DFT results

DFT-r2SCAN run on monoclinic Hf5TiN6 in P2/m, no. 10, neutral Hf vacancy (site 2 of 3), 24-atom cell finished: density of states within about 0.4 eV of the Fermi energy = 0.287 states/eV per atom
DFT-r2SCAN run on antiperovskite La3AlN in Pm-3m, Ga substituting for Al, 1 in 8 finished: density of states within about 0.4 eV of the Fermi energy = 0.517 states/eV per atom
DFT-HSE06 run on tetragonal CrNbCN in P4/mmm, no. 123, neutral interstitial O, 32-atom cell finished: density of states within about 0.4 eV of the Fermi energy = 0.200 states/eV per atom, electron spin polarization in an energy window around EF = -0.12 %, net spin magnetic moment per cell = 0.305 μ_B, largest local magnetic moment (spin contribution) = 2.673 μ_B
DFT-r2SCAN run on hexagonal YHf2Zn6 in P6/mmm, no. 191 (remark: doubtful: the average over energy may be far from the value at the Fermi level itself, and can even change the other way) finished: density of states within about 0.4 eV of the Fermi energy = 0.554 states/eV per atom
r2SCAN+D3(BJ) run on Y4ZnSe3 in I4/mmm, Cl substituting for Se (site 1 of 2), 1 in 12 finished: density of states within about 0.4 eV of the Fermi energy = 0.404 states/eV per atom
DFT-HSE06 run on tetragonal MoRu4Al3 in P4/mmm, no. 123 finished: density of states within about 0.4 eV of the Fermi energy = 0.250 states/eV per atom
DFT-r2SCAN run on monoclinic Pt5Ni3Si8 in Pm, no. 6, Ru substituting for Ni (site 1 of 3), 1 in 6 finished: density of states within about 0.4 eV of the Fermi energy = 0.229 states/eV per atom
HSE12s run on triclinic Hf5Ta2C7 in P-1, no. 2 finished: density of states within about 0.4 eV of the Fermi energy = 0.157 states/eV per atom
MS1 run on tetragonal Sc2BiO2 in I4/mmm, no. 139 finished: density of states within about 0.4 eV of the Fermi energy = 0.116 states/eV per atom
DFT-r2SCAN run on tetragonal Mn2FeCoN4 in I-4, no. 82, Ni substituting for Mn (site 1 of 2), 1 in 8 finished: density of states within about 0.4 eV of the Fermi energy = 0.664 states/eV per atom
SOGGA run on LaPu2B6C3 in R-3m (remark: not the ground state) finished: density of states within about 0.4 eV of the Fermi energy = 0.940 states/eV per atom, electron spin polarization in an energy window around EF = 70.33 %, largest local magnetic moment (spin contribution) = 4.577 μ_B, energy relative to the composition-weighted average of PuB2C and LaB2C in their R-3m forms = -4.268 meV/atom
r2SCAN+rVV10 run on monoclinic V2MnPd8 in C2/m, no. 12 finished: density of states within about 0.4 eV of the Fermi energy = 0.790 states/eV per atom, electron spin polarization in an energy window around EF = 31.93 %, largest local magnetic moment (spin contribution) = 4.308 μ_B